Simulation summary

ωB97X-D3(BJ) gives Rh(CH2CHCH2)(CO) + HBr → RhH(CH2CHCH2)Br(CO) (gas phase, oxidative addition) a ΔS_rxn at 298 K and 1 bar of -144.3 J/(mol K) and a reaction zero-point energy change ΔE_ZPE of 10.0 kJ/mol.
PBE0-D3(BJ) predicts that the gas-phase reaction Rh(C5Me5)(chd) + NH3 → Rh(NH2)(chd) + C5Me5H (chd: 1,3-cyclohexadiene) (remark: not checked against measurements) has an entropy of reaction at 298 K and 1 bar of 52 J/(mol K).
ωB97X-D3(BJ) predicts that the gas-phase reaction Hf(CH3O)3Cp + SiH(OSiH3)3 → Hf(Si(OSiH3)3)(CH3O)3 + CpH (second reactant: a molecular model of a hydride; surface modeled: silica) has a ΔS_rxn at 298 K and 1 bar of 6.8 J/(mol K) and a reaction zero-point energy change ΔE_ZPE of 1.5 kJ/mol.
ωB97X-D3(BJ) predicts that the protolysis of Al(CH3CH(CH3)O)(CH3O)(CH3) by CH3OH in the gas phase, giving Al(CH3CH(CH3)O)(CH3O)2 and CH4 has a ΔS_rxn at 298 K and 1 bar of -33.3 J/(mol K) and a reaction zero-point energy change ΔE_ZPE of -0.1 kJ/mol.
ωB97X-D3(BJ) gives the gas-phase ligand exchange Ta((CH3)3CN)(N(CH3)2)3 + Al(CH3)2Cl → Ta((CH3)3CN)(N(CH3)2)2Cl + Al(N(CH3)2)(CH3)2 a ΔS_rxn at 298 K and 1 bar of -1.4 J/(mol K) and a reaction zero-point energy change ΔE_ZPE of 3.1 kJ/mol.
ωB97X-D3(BJ) gives the gas-phase reaction Ru(C2H5)Cp(CO)2 + Si(O)(OSiH3)2 → Ru(OSi(OSiH3)2(CH2CH3))Cp(CO)2 (second reactant: a molecular model of a silanone, which is an Si=O; surface modeled: silica) a ΔS_rxn at 298 K and 1 bar of -197.3 J/(mol K) and a reaction zero-point energy change ΔE_ZPE of 4.6 kJ/mol.
ωB97X-D3(BJ) gives gas-phase ligand exchange between SiH2ClCH3 and Al(CH3)3 to form SiH2(CH3)2 and Al(CH3)2Cl a ΔS_rxn at 298 K and 1 bar of -4.9 J/(mol K) and a reaction zero-point energy change ΔE_ZPE of 3.9 kJ/mol.
PBE0-D3(BJ) gives the gas-phase reaction LaCp2(NHtBu) → LaCp2 + NHtBu (remark: not checked against measurements) an entropy of reaction at 298 K and 1 bar of 196 J/(mol K).
ωB97X-D3(BJ) gives MoI4 + H2 → MoH2I4 (gas phase, oxidative addition) a ΔS_rxn at 298 K and 1 bar of -111.5 J/(mol K) and a reaction zero-point energy change ΔE_ZPE of 15.7 kJ/mol.
ωB97X-D3(BJ) gives the gas-phase oxidative addition IrCp(CO) + HBr → IrHCpBr(CO) a ΔS_rxn at 298 K and 1 bar of -160.3 J/(mol K) and a reaction zero-point energy change ΔE_ZPE of 13.1 kJ/mol.
ωB97X-D3(BJ) predicts that the gas-phase oxidative addition Pt(CH3)2(cod) + HBr → PtH(CH3)2(cod)Br (cod: 1,5-cyclooctadiene) (remark: the path may end in a higher isomer of the product) has a ΔS_rxn at 298 K and 1 bar of -146.9 J/(mol K) and a reaction zero-point energy change ΔE_ZPE of 16.7 kJ/mol.
ωB97X-D3(BJ) gives the vapor-phase exchange reaction of RuOF4 with SiH3N(CH3)2 yielding RuO(N(CH3)2)F3 + SiH3F a ΔS_rxn at 298 K and 1 bar of -6.8 J/(mol K).